Crystal & Symmetry & Theory & Remark & ΔE$_f$ [eV/atom] & experiment \\
\hline
β-PbO & Pbcm & rVV10 & - & -1.23 & formation enthalpy -217.8 kJ/mol (298.15 K, yellow form) \\
Ag$_2$HgI$_4$ & I$\bar{4}$2m & PET-MAD-S 1.6 (machine-learned potential) & - & -0.47 & - \\
Al$_3$Cu$_2$Ti$_3$ & P3m1 & hybrid DFT (HSE06) & doubtful: it includes the strain energy of another functional's geometry & -0.18 & - \\
ZrAg$_3$NaSe$_4$ & P$\bar{4}$3m & hybrid DFT (HSE06) & - & -0.86 & - \\
Mg3Rh2PtIn3 & P-62m & DFT (r2SCAN) & - & -0.52 & - \\
In$_2$CH$_2$ & P$\bar{3}$m1 & DFT (LDA) & - & 0.63 & - \\
In$_2$CdSc$_3$La$_3$Mg$_3$ & Imm2 & r2SCAN+SOC & doubtful: it includes the strain energy of another functional's geometry & -0.31 & - \\
TiMoGe2Si2 & Amm2 & AM05 & - & -0.45 & - \\
Ba$_3$As$_2$Sb & P$\bar{6}$2m & r2SCAN+D3(BJ) & - & -1.26 & - \\
ordered ZrS$_{0.5}$Se$_{0.5}$Te & R3m & DFT-PBEsol & doubtful: it includes the strain energy of another functional's geometry & -1.05 & - \\
MnVFe10 & C2/m & DFT-PBEsol & doubtful & -0.03 & - \\
HfMgN$_2$ & I$\bar{4}$2d & MS-B86bl & - & -1.22 & - \\
PtSnSSe$_3$ & P3m1 & RPA@r2SCAN & - & -0.46 & - \\
Ga$_2$Al$_2$Ba & I4/mmm & TM & - & -0.40 & - \\
PdNiCo$_4$Sc$_6$ & I4/mmm & PET-OMat-S (machine-learned potential) & - & -0.47 & - \\
Zn$_5$Ga$_2$Ag & I4/mmm & DFT-PBEsol & - & 0.03 & - \\
Ga$_4$As$_2$BiP & I$\bar{4}$ & DFT-PBEsol & - & -0.20 & - \\
Co$_4$Fe & R$\bar{3}$m & PET-OMat-S (machine-learned potential) & - & 0.03 & - \\
CuNiCaSi & P$\bar{6}$m2 & SCAN & doubtful: it includes the strain energy of another functional's geometry & -0.45 & - \\
GaHfSe & P4/nmm & vdW-DF3-opt2 & - & -0.90 & - \\
InAgPt$_2$ & P4/mmm & DFT-PBEsol & - & -0.32 & - \\
ordered In$_{0.2}$Al$_{0.8}$P$_{0.2}$As$_{0.8}$ & R3m & DFT-PBEsol & - & -0.39 & - \\
ZnSiO$_3$ & R3c & RPA@r2SCAN & - & -2.35 & ZnSiO3 (phase not stated): formation enthalpy -1260 kJ/mol (298 K) \\
SnPb3Ge4Si4 & P1 & hybrid DFT (HSE06) & - & 0.21 & - \\